Simulation summary

With PBEsol, we obtain for Hf2TiO6 (P42/mnm) a calculated smallest direct gap of 2.697 eV.
With LDA, we obtain for the (010) surface of YNbO4 (P2/c) (16.2 Å film) an ionization energy of 7.12 eV.
Calculations on a (10-11)-oriented surface of Au6Zn8Ga (R-3) (11.9 Å film) with GAM (remark: doubtful: it includes the strain energy of another functional's geometry) yield a surface energy of 0.67 J/m2.
Calculations on the (110) surface of Ru4NiAl5 (P4/mmm) (8.4 Å film) with PBEsol yield a surface energy of 2.41 J/m2.
With PBEsol, we obtain for a (100)-oriented surface of Ba3Sr (C2/m) (6.1 Å film) a surface energy of 0.34 J/m2.
Calculations on a (010)-oriented surface of cation-ordered orthorhombic zinc titanium nitride (6.5 Å film) with LDA (remark: doubtful: it includes the strain energy of another functional's geometry) yield a surface energy of 1.89 J/m2.
Calculations on Zn_Pd in CoPdNi2 (P-6m2) (1 in 9) with PBEsol (remark: doubtful) yield a net spin moment of the cell of 29.21 μB.
Calculations on a (010)-oriented surface of Zr2TiN (Immm) (8.1 Å film) with r2SCAN+SOC yield a work function of 3.26 eV.